{"formula": "Sr5AgZn4", "sg": "P4/mmm", "case": "(101) surface, 3.7 Å film", "xc": "HISS", "density of states N(E) averaged over approximately EF ± 0.2 eV [states/eV per atom]": 0.708}
{"formula": "Au₃Sb₂", "sg": "No. 72", "case": "(010) slab, 22.7 Å thick layer", "xc": "HSE", "density of states N(E) averaged over approximately EF ± 0.2 eV [states/eV per atom]": 0.360}
{"formula": "AgAl", "sg": "Fd-3m", "case": "(001) surface, 4.0 Å film", "xc": "LDA", "remark": "doubtful: the k-mesh, or the interpolation on it, may be too coarse", "density of states N(E) averaged over approximately EF ± 0.2 eV [states/eV per atom]": 0.449}
{"formula": "ScTi₂PtN", "sg": "No. 140", "case": "(100) slab, 5.7 Å thick layer", "xc": "HSE", "density of states N(E) averaged over approximately EF ± 0.2 eV [states/eV per atom]": 0.401}
{"formula": "Pd₂Al", "sg": "No. 139", "case": "(101) slab, 14.1 Å thick layer", "xc": "LDA", "remark": "doubtful", "density of states N(E) averaged over approximately EF ± 0.2 eV [states/eV per atom]": 0.371}
{"formula": "Ta₄Rh₅In", "sg": "No. 123", "xc": "TM", "density of states N(E) averaged over approximately EF ± 0.2 eV [states/eV per atom]": 0.729}
{"formula": "AuCu₂Sn₃", "sg": "No. 148", "case": "(112̄0) slab, 7.3 Å thick layer", "xc": "r²SCAN", "density of states N(E) averaged over approximately EF ± 0.2 eV [states/eV per atom]": 0.515}
{"formula": "Co₃Pd₂Ni₃", "sg": "No. 160", "xc": "OFR2", "density of states N(E) averaged over approximately EF ± 0.2 eV [states/eV per atom]": 1.141, "spin polarization near EF [%]": -69.18, "largest local magnetic moment (spin contribution) [μ_B]": 1.827}
{"formula": "AgPS", "sg": "No. 62", "case": "(100) slab, 5.9 Å thick layer", "xc": "GGA-PBEsol", "density of states N(E) averaged over approximately EF ± 0.2 eV [states/eV per atom]": 0.109}
{"formula": "Hf₆CoPd₂", "sg": "No. 38", "case": "(010) slab, 13.7 Å thick layer", "xc": "BEEF-vdW", "density of states N(E) averaged over approximately EF ± 0.2 eV [states/eV per atom]": 0.967}
{"formula": "Rh5Ni", "sg": "P4/mmm", "case": "(110) surface, 7.5 Å film", "xc": "BEEF-vdW", "density of states N(E) averaged over approximately EF ± 0.2 eV [states/eV per atom]": 2.126}
{"formula": "VRh3", "sg": "Pm-3m", "xc": "MVS", "density of states N(E) averaged over approximately EF ± 0.2 eV [states/eV per atom]": 0.625, "mean Fermi velocity ⟨vF⟩ [10⁵ m/s]": 4.890}
{"formula": "ZrNb2C2", "case": "(100) film, about 10 Å thick (on the ordered crystal's own axes), with Ge for the outermost C", "xc": "v2-sregTM", "density of states N(E) averaged over approximately EF ± 0.2 eV [states/eV per atom]": 0.594}
{"formula": "Pt₅Al", "sg": "No. 123", "xc": "GGA-PBEsol", "density of states N(E) averaged over approximately EF ± 0.2 eV [states/eV per atom]": 1.132}
{"formula": "Nb₄ZnSi", "sg": "No. 124", "case": "(101) slab, 3.9 Å thick layer", "xc": "GGA-PBEsol", "density of states N(E) averaged over approximately EF ± 0.2 eV [states/eV per atom]": 0.767}
{"formula": "ScMnGe", "sg": "No. 139", "case": "(001) slab, 13.4 Å thick layer", "xc": "LDA", "density of states N(E) averaged over approximately EF ± 0.2 eV [states/eV per atom]": 0.835, "spin polarization near EF [%]": -29.41, "largest local magnetic moment (spin contribution) [μ_B]": 1.512}